Relaxed structures from a DFT study of randomly placed Ge atoms on W sites in W (Im-3m); 6.0 per 100 lattice sites

They can include metastable forms, forms that only their symmetry keeps from distorting, and reference structures, such as a clean host or a free molecule. Many lattices were held, and may come from another functional. Learned potentials proposed many of the starting structures, and made any amorphous part.

A periodic cell (12 Ge and 188 W atoms), relaxed in PBEsol with the lattice free:
200
Lattice="-3.1422 -6.2889 -12.5689 3.1385 -12.5529 6.2729 -14.1201 -1.5675 4.7062" pbc="T T T"
W -4.719 -7.882 -11.003
W -6.295 -9.417 -9.421
W -3.123 -9.424 -9.412
W -6.271 -6.303 -9.417
W -3.134 -6.295 -9.437
W -7.858 -11.013 -7.859
W -4.709 -10.988 -7.875
W -1.568 -10.992 -7.856
W -14.123 -7.88 -7.856
W -10.986 -7.855 -7.867
W -7.849 -7.867 -7.857
W -1.575 -7.854 -7.855
W -4.712 -7.843 -7.86
W -4.713 -4.703 -7.859
W -1.56 -14.118 -7.834
W -6.278 -15.702 -6.303
W -3.129 -15.696 -6.328
W -12.562 -12.595 -6.29
W -3.139 -12.561 -6.293
W -9.434 -12.547 -6.28
W -6.267 -12.548 -6.273
W -15.709 -9.41 -6.283
W -12.541 -9.427 -6.274
W -9.414 -9.423 -6.281
W -6.285 -9.419 -6.289
W -3.142 -9.424 -6.277
W -12.569 -6.294 -6.299
W -9.403 -6.298 -6.281
W -6.274 -6.291 -6.28
W -3.138 -6.283 -6.296
W -7.827 -17.278 -4.717
Ge -4.72 -17.267 -4.738
W -1.588 -17.292 -4.727
W -4.714 -14.151 -4.723
W -14.12 -14.129 -4.732
W -10.989 -14.124 -4.725
W -7.851 -14.133 -4.748
W -1.572 -14.141 -4.707
W -14.115 -10.993 -4.741
W -10.982 -10.986 -4.727
W -7.846 -10.991 -4.72
W -4.707 -11.007 -4.73
W -1.577 -10.997 -4.724
W -4.711 -7.855 -4.717
W -1.562 -7.858 -4.72
W -14.122 -7.849 -4.716
W -10.989 -7.847 -4.732
W -7.849 -7.848 -4.726
W -7.855 -4.709 -4.732
W -4.715 -4.715 -4.721
W -1.559 -4.713 -4.703
W -9.423 -18.838 -3.164
W -12.549 -15.697 -3.156
W -9.421 -15.708 -3.157
W -3.153 -15.713 -3.176
W 0.015 -15.72 -3.169
W -12.553 -12.559 -3.151
W -3.147 -12.552 -3.159
W 0.004 -12.551 -3.156
W -3.16 -6.292 -3.169
W -3.152 -3.106 -3.166
W -6.3 -18.861 -3.139
W -6.298 -15.694 -3.144
W -9.416 -12.572 -3.15
W -6.281 -12.558 -3.149
W -12.558 -9.418 -3.136
W -9.42 -9.431 -3.129
W -6.278 -9.414 -3.149
W -3.134 -9.416 -3.142
W 0.003 -9.416 -3.132
W -15.694 -6.287 -3.143
W -12.569 -6.298 -3.13
W -9.407 -6.291 -3.103
W -6.279 -6.279 -3.146
W -6.269 -3.136 -3.137
W -14.12 -20.402 -1.586
W -14.121 -17.274 -1.589
W -10.986 -17.286 -1.58
W -7.85 -17.272 -1.569
W -4.717 -17.281 -1.604
Ge -1.614 -14.184 -1.631
W -14.123 -14.134 -1.589
W -10.984 -14.143 -1.582
W -7.834 -14.139 -1.596
W -4.701 -14.137 -1.583
W -14.129 -10.991 -1.589
W -10.997 -11.016 -1.6
W -7.831 -11.009 -1.593
W -4.706 -10.993 -1.582
W -1.579 -10.965 -1.586
W -7.821 -7.851 -1.599
W -14.126 -7.846 -1.584
W -10.999 -7.85 -1.601
W -4.694 -7.85 -1.562
W -1.564 -7.829 -1.578
W -14.125 -4.707 -1.582
W -11.001 -4.7 -1.593
W -7.827 -4.694 -1.593
W -4.685 -4.708 -1.577
Ge -1.572 -4.706 -1.626
W -1.57 -1.591 -1.569
W -12.574 -18.832 -0.024
W -12.558 -15.701 -0.015
W -9.431 -15.675 -0.03
W -6.275 -15.687 -0.021
W -3.147 -15.708 -0.003
W 0 -15.697 -0.013
W -12.56 -12.564 -0.011
W -6.274 -12.56 -0.013
W -9.421 -12.538 -0.003
W -3.139 -12.544 -0.002
Ge 0.043 -12.503 0.04
Ge -9.408 -9.462 -0.007
W -12.53 -9.419 -0.002
W -6.295 -9.421 -0.013
W -3.148 -9.417 -0.007
W -0.006 -9.431 0.014
W -12.532 -6.269 -0.007
W -6.304 -6.279 -0.013
W -3.167 -6.297 -0.014
W 0.02 -6.31 -0.01
Ge -9.406 -6.24 -0.001
W -9.416 -3.151 -0.005
W -6.284 -3.141 -0.003
W -3.15 -3.131 -0.005
W 0.021 -3.123 -0.006
W -7.847 -14.146 1.549
W -14.114 -7.863 1.538
W -14.106 -4.697 1.536
W -10.967 -17.257 1.56
Ge -7.848 -17.264 1.569
W -10.984 -14.127 1.559
W -4.711 -14.124 1.56
W -1.578 -14.126 1.557
W 1.581 -14.126 1.569
W -10.999 -11.012 1.574
W -7.826 -11.016 1.576
W -4.71 -10.988 1.555
W -1.589 -10.973 1.569
W -7.821 -7.853 1.589
W -10.995 -7.848 1.586
W -4.696 -7.847 1.573
W -1.578 -7.812 1.557
W -10.994 -4.696 1.583
W -7.817 -4.699 1.582
W -4.679 -4.701 1.564
Ge -1.579 -4.721 1.612
W -7.844 -1.574 1.566
W -4.71 -1.557 1.564
W -12.552 -15.7 3.12
W -9.428 -15.684 3.142
W -6.26 -15.683 3.14
W -9.407 -12.553 3.147
W -6.273 -12.557 3.128
W -3.139 -12.557 3.129
W -12.539 -12.542 3.126
W -0.001 -12.529 3.119
W -12.548 -9.407 3.132
W -9.423 -9.421 3.105
W -6.289 -9.429 3.115
W -3.122 -9.432 3.112
Ge 0.002 -9.404 3.135
W -12.583 -6.292 3.123
W -9.416 -6.279 3.095
W -6.291 -6.273 3.121
W -3.14 -6.283 3.143
W -12.576 -3.128 3.118
W -9.4 -3.119 3.124
W -6.276 -3.142 3.138
W 0.022 -6.305 3.152
W -10.994 -14.129 4.69
W -7.831 -14.134 4.679
W -4.694 -14.111 4.699
W -1.566 -14.131 4.701
W -10.997 -10.958 4.692
W -7.83 -10.974 4.69
W -4.706 -10.975 4.698
W -1.577 -10.994 4.724
W 1.583 -11.005 4.72
W -10.969 -7.827 4.708
W -7.827 -7.843 4.711
Ge -4.706 -7.849 4.701
W -1.595 -7.838 4.719
Ge -10.991 -4.704 4.697
W -7.862 -4.709 4.706
W 0.015 -12.559 6.243
W -9.412 -15.675 6.264
W -6.293 -12.571 6.265
W -3.149 -12.57 6.258
W -12.509 -12.528 6.282
Ge -9.408 -12.549 6.276
W -12.54 -9.393 6.262
W -9.417 -9.439 6.256
W -6.296 -9.427 6.279
W -12.587 -6.278 6.279
W -10.993 -14.13 7.848
W -7.835 -14.127 7.853
W -11.003 -10.968 7.86
W -7.826 -10.963 7.852
W -9.41 -12.553 9.401

A periodic cell (12 Ge and 188 W atoms), relaxed in PBEsol with the lattice free:
200
Lattice="0.0007 -6.2724 -12.5647 -12.5628 -6.2825 3.1469 -6.2749 12.5551 -6.2871" pbc="T T T"
W -7.856 4.709 -17.276
W -15.671 0.003 -15.694
Ge -12.554 -0.001 -15.657
W -12.549 3.106 -15.694
W -9.398 3.11 -15.701
W -6.264 3.136 -15.71
W -6.276 6.277 -15.721
W -17.288 -1.566 -14.139
W -14.153 -1.59 -14.114
W -10.971 -1.587 -14.115
W -7.84 -1.559 -14.142
W -4.699 -1.58 -14.147
W -17.266 1.573 -14.125
W -14.139 1.584 -14.116
W -10.971 1.579 -14.111
W -7.841 1.571 -14.139
W -4.705 1.558 -14.138
W -10.979 4.709 -14.14
W -7.842 4.713 -14.136
W -4.703 4.706 -14.134
W -15.697 -6.274 -12.56
W -12.557 -6.279 -12.551
W -3.163 -6.275 -12.561
W -15.692 -3.143 -12.567
W -12.55 -3.143 -12.564
W -9.421 -3.141 -12.564
W -6.293 -3.135 -12.563
W -3.125 -3.122 -12.561
W -15.7 -0.01 -12.561
W -12.561 0 -12.578
W -9.414 -0.007 -12.563
W -6.273 -0.002 -12.562
W -3.13 0.005 -12.565
W -15.695 3.139 -12.559
W -12.559 3.141 -12.56
W -9.413 3.135 -12.556
W -6.279 3.136 -12.571
W -9.418 6.281 -12.559
W -6.294 6.264 -12.591
W -10.984 -7.869 -10.987
W -7.847 -7.857 -10.991
W -14.122 -7.847 -10.989
W -14.125 -4.711 -10.997
W -10.994 -4.724 -10.992
W -7.855 -4.717 -10.989
W -4.704 -4.707 -10.998
W -1.569 -4.713 -10.998
W -14.132 -1.57 -10.982
W -10.987 -1.579 -10.987
W -7.844 -1.574 -11.002
W -4.704 -1.567 -10.993
W -1.566 -1.578 -11.001
W -17.278 1.563 -10.987
W -14.131 1.568 -10.987
W -10.985 1.568 -10.986
W -7.843 1.567 -11.001
W -4.706 1.584 -10.992
W -14.129 4.711 -10.996
W -10.99 4.706 -11.01
W -7.848 4.707 -10.992
W -4.711 4.737 -10.982
W -7.83 7.835 -11.016
Ge -4.671 -7.896 -10.946
W -12.561 -9.42 -9.403
W -9.395 -9.395 -9.396
W -12.559 -6.283 -9.413
W -9.417 -6.276 -9.424
W -6.292 -6.291 -9.406
W -3.128 -6.269 -9.403
W -15.698 -3.145 -9.424
W -12.557 -3.143 -9.42
W -9.409 -3.147 -9.429
W -6.278 -3.142 -9.418
W -3.142 -3.141 -9.417
W -15.686 -0.012 -9.438
W -12.556 0 -9.431
W -9.421 0.005 -9.412
W -6.279 -0.007 -9.422
W -3.141 -0.006 -9.429
W -12.551 3.143 -9.427
W -6.291 3.124 -9.439
W -15.687 3.159 -9.433
W -9.418 3.154 -9.422
W -12.566 6.288 -9.402
W -9.427 6.299 -9.425
W -6.307 6.295 -9.433
W -6.31 9.448 -9.414
W -10.994 -7.845 -7.852
W -4.71 -4.713 -7.863
W -1.577 -4.71 -7.86
W -10.991 -1.566 -7.85
W -7.845 -1.574 -7.862
W -4.709 -1.565 -7.855
W -1.566 -1.568 -7.865
W -11.003 1.571 -7.854
W -7.85 1.579 -7.865
W -17.271 4.702 -7.854
W -14.149 4.695 -7.877
W -10.963 4.693 -7.874
W -7.823 4.717 -7.856
Ge -4.711 4.722 -7.864
W -10.98 7.864 -7.864
W -7.853 -7.849 -7.844
W -14.131 -4.718 -7.847
W -10.984 -4.705 -7.849
W -7.846 -4.716 -7.842
W -14.128 -1.57 -7.846
Ge -17.267 1.574 -7.848
W -14.147 1.57 -7.844
W -4.705 1.58 -7.847
W -7.833 7.844 -7.841
W -12.568 -9.417 -6.274
W -12.559 -6.274 -6.262
W -9.42 -6.281 -6.276
W -6.275 -6.267 -6.265
W -15.683 -3.156 -6.288
W -12.554 -3.131 -6.283
W -9.425 -3.139 -6.282
W -6.286 -3.132 -6.276
W -3.153 -3.137 -6.279
W -0.004 -3.129 -6.289
W -15.665 0.005 -6.276
W -12.546 0.018 -6.285
W -9.41 0.005 -6.273
W -6.277 -0.007 -6.281
W -3.139 0 -6.291
W -9.431 3.144 -6.275
W -6.291 3.129 -6.283
W -3.12 3.128 -6.275
W -15.701 3.165 -6.266
W -12.562 3.166 -6.279
W -15.653 6.276 -6.277
Ge -12.551 6.281 -6.334
W -9.448 6.28 -6.287
W -6.304 6.296 -6.273
W -9.407 9.396 -6.3
W -6.279 9.42 -6.289
W -10.992 -7.849 -4.702
W -14.128 -4.703 -4.708
W -10.994 -4.712 -4.705
W -7.861 -4.707 -4.705
W -4.72 -4.717 -4.73
W -14.149 -1.564 -4.7
W -11.013 -1.578 -4.718
W -7.837 -1.57 -4.731
W -4.724 -1.553 -4.719
W -1.585 -1.575 -4.744
W -17.262 1.559 -4.726
W -14.127 1.567 -4.706
W -10.988 1.574 -4.72
W -7.825 1.599 -4.741
W -4.708 1.576 -4.713
W -1.584 1.58 -4.726
W -17.275 4.694 -4.715
W -14.146 4.688 -4.712
W -10.966 4.707 -4.715
W -7.83 4.713 -4.719
W -4.689 4.711 -4.734
W -7.843 7.844 -4.715
W -14.135 7.852 -4.707
W -10.981 7.862 -4.702
W -4.709 7.851 -4.728
Ge -9.373 0.038 -3.182
W -6.284 0.001 -3.154
W -3.136 -0.02 -3.16
W -3.123 3.146 -3.164
W -12.577 -6.286 -3.126
W -9.434 -6.27 -3.137
W -12.557 -3.157 -3.14
W -9.402 -3.14 -3.147
W -6.268 -3.13 -3.144
Ge -3.15 -3.133 -3.129
W -15.689 0.019 -3.123
W -12.555 0.019 -3.147
W -15.7 3.146 -3.145
W -9.423 3.14 -3.149
W -12.557 3.167 -3.144
W -6.282 3.153 -3.149
W -18.834 6.265 -3.149
W -9.432 6.256 -3.142
W -6.285 6.282 -3.144
W -10.987 -4.711 -1.56
W -7.868 -4.695 -1.581
W -14.111 -1.572 -1.565
W -7.874 -1.584 -1.567
W -14.133 1.552 -1.57
W -11 1.574 -1.57
W -7.856 1.595 -1.588
Ge -4.654 1.623 -1.623
W -1.604 1.576 -1.56
Ge -11.024 -1.633 -1.519
W -1.585 -1.558 -1.54
W -4.743 -1.546 -1.547
Ge -12.623 -6.317 -0.021
W -12.581 -3.169 0.019
W -6.28 -3.178 0.001
W -9.398 -3.146 0.015
W -9.414 0 -0.001
Ge -6.327 -0.005 -0.03
Ge -10.935 -4.674 1.619

A periodic cell (12 Ge and 188 W atoms), relaxed in PBEsol with the lattice free:
200
Lattice="-0.0015 12.5645 6.2917 -0.0007 6.272 -12.5628 -15.6895 0.0019 0.0001" pbc="T T T"
W -3.137 6.27 -12.561
W -14.096 7.82 -11.018
W -10.971 7.838 -10.991
W -7.843 7.847 -11
W -1.579 7.819 -11.012
W -4.716 7.863 -10.993
Ge -15.638 9.351 -9.49
W -15.684 6.285 -9.423
W -12.55 6.272 -9.419
W -9.417 6.265 -9.419
W -6.277 6.273 -9.403
W -3.136 6.279 -9.42
W -12.561 9.414 -9.419
W -9.43 9.409 -9.416
W -6.294 9.398 -9.399
W -3.139 9.388 -9.414
W -9.42 12.549 -9.411
W -6.294 12.57 -9.396
W -3.122 12.564 -9.399
W -14.134 4.713 -7.861
W -10.976 4.728 -7.854
W -7.854 4.703 -7.863
W -4.695 4.693 -7.851
W -14.109 7.83 -7.853
W -7.861 7.86 -7.857
W -4.699 7.864 -7.851
W -14.132 10.973 -7.851
W -7.839 10.994 -7.853
Ge -1.609 10.975 -7.857
W -14.136 14.11 -7.857
W -10.972 14.106 -7.86
W -7.844 14.125 -7.852
W -1.566 4.716 -7.843
W -1.573 7.838 -7.843
W -10.983 7.853 -7.85
W -10.983 10.979 -7.849
W -4.706 10.999 -7.848
W -4.708 14.122 -7.848
W -1.569 14.124 -7.846
W -15.673 3.139 -6.268
Ge -12.547 3.136 -6.282
W -9.433 3.139 -6.277
W -3.134 3.146 -6.277
W -6.288 3.151 -6.283
W -12.545 6.272 -6.269
W -9.402 6.28 -6.274
Ge -6.272 6.29 -6.274
W -3.148 6.283 -6.292
W -0.011 6.281 -6.278
W -15.683 9.415 -6.275
W -12.549 9.424 -6.279
W -9.412 9.42 -6.279
W -6.284 9.407 -6.272
W -3.138 9.42 -6.282
W -6.283 12.545 -6.269
W -12.565 12.566 -6.291
W -9.432 12.558 -6.261
W -3.135 12.571 -6.257
W -15.663 15.709 -6.276
Ge -12.549 15.687 -6.271
W -9.438 15.698 -6.273
W -6.294 15.691 -6.272
W -3.147 15.72 -6.275
W -6.279 18.82 -6.265
Ge -15.644 12.584 -6.247
W -14.138 4.731 -4.703
W -10.968 4.724 -4.695
W -7.849 4.7 -4.693
W -4.694 4.704 -4.671
W -1.567 4.716 -4.707
W -10.993 7.85 -4.712
W -7.86 7.849 -4.69
W -1.566 7.849 -4.704
W -14.123 7.854 -4.715
W -4.692 7.872 -4.684
W -14.124 10.986 -4.697
W -10.995 10.967 -4.722
W -7.831 10.985 -4.724
W -4.702 10.998 -4.72
W -1.574 10.988 -4.698
W -14.122 14.133 -4.68
W -10.982 14.125 -4.705
W -7.815 14.142 -4.715
W -4.695 14.135 -4.699
W -14.132 17.277 -4.694
W -10.971 17.281 -4.695
W -7.845 17.276 -4.701
W -4.714 17.284 -4.703
W -1.577 17.259 -4.694
Ge -1.623 14.194 -4.633
W -12.547 3.14 -3.156
W -6.293 3.119 -3.161
W -3.116 3.116 -3.164
W -6.298 6.284 -3.167
W -3.121 6.286 -3.169
W -6.291 9.439 -3.155
W -3.121 9.44 -3.156
W -15.686 3.143 -3.127
W -9.418 3.146 -3.14
W -15.686 6.284 -3.138
W -12.554 6.281 -3.115
W -9.419 6.289 -3.134
W -15.688 9.42 -3.14
W -12.56 9.427 -3.139
W -9.425 9.428 -3.138
W -15.669 12.562 -3.116
W -12.527 12.559 -3.141
Ge -9.424 12.566 -3.137
W -6.297 12.567 -3.133
W -3.159 12.565 -3.114
W -15.684 15.727 -3.113
W -12.544 15.703 -3.127
W -9.419 15.685 -3.129
W -6.29 15.706 -3.123
W -3.171 15.732 -3.1
W -14.121 1.562 -1.573
W -10.982 1.566 -1.564
W -7.847 1.572 -1.569
W -4.706 1.586 -1.57
W -1.565 1.564 -1.575
W -14.149 4.697 -1.581
W -10.953 4.698 -1.575
W -7.805 4.711 -1.563
Ge -4.702 4.664 -1.611
W -1.609 4.708 -1.575
W -7.809 7.842 -1.557
W -1.601 7.846 -1.563
W -14.147 7.871 -1.585
W -10.952 7.853 -1.581
Ge -4.715 7.904 -1.563
W -14.133 11.002 -1.567
W -11.004 10.98 -1.551
W -4.702 10.977 -1.57
W -1.57 10.991 -1.564
W -14.134 14.125 -1.562
W -10.981 14.13 -1.551
W -4.706 14.116 -1.558
W -1.574 14.14 -1.567
W -7.831 10.97 -1.549
W -7.831 14.14 -1.549
W -9.414 0.004 -0.002
W -15.683 3.135 0.006
W -12.548 3.147 -0.009
W -9.419 3.142 0.001
W -6.294 3.115 0.014
W -3.113 3.113 0.004
W -15.672 6.276 0.004
Ge -12.56 6.277 0.005
W -9.432 6.278 0.005
W -6.3 6.286 0.005
W -3.11 6.282 -0.001
W -12.551 9.416 0.011
W -9.417 9.415 0.003
W -6.296 9.444 0.02
W -3.12 9.445 0.022
W 0 9.414 0.002
W -12.556 12.562 0.005
W -9.417 12.555 -0.005
W -6.277 12.577 0.009
W -3.138 12.57 0.019
W -0.001 12.553 0.008
W -1.61 4.717 1.549
W -14.142 4.705 1.566
W -10.959 4.704 1.583
W -7.816 4.715 1.575
Ge -4.704 4.713 1.621
W -7.836 7.846 1.57
W -4.702 7.814 1.557
W -1.581 7.842 1.573
W -14.142 7.852 1.58
W -10.973 7.866 1.581
W -14.124 10.986 1.569
W -10.98 10.993 1.574
W -7.85 10.989 1.583
W -4.712 10.979 1.574
W -1.566 10.987 1.58
W -14.137 14.117 1.596
W -10.973 14.122 1.602
W -7.841 14.122 1.58
W -4.709 14.123 1.577
W -1.576 14.128 1.568
W -12.554 6.277 3.13
W -0.002 6.277 3.136
W -9.419 9.422 3.142
W -3.137 9.418 3.148
W -0.002 9.413 3.137
W -12.552 12.559 3.143
W -9.419 12.566 3.143
W -6.282 12.557 3.147
W -12.561 9.414 3.161
W -6.273 9.423 3.152
W -15.687 12.559 3.152
W -3.136 12.551 3.153
W -14.139 11.006 4.7
W -10.969 10.999 4.7
W -7.835 10.993 4.721
W -4.702 10.997 4.721
W -1.576 10.985 4.724
W -12.554 12.556 6.288
W -0.007 12.561 6.288
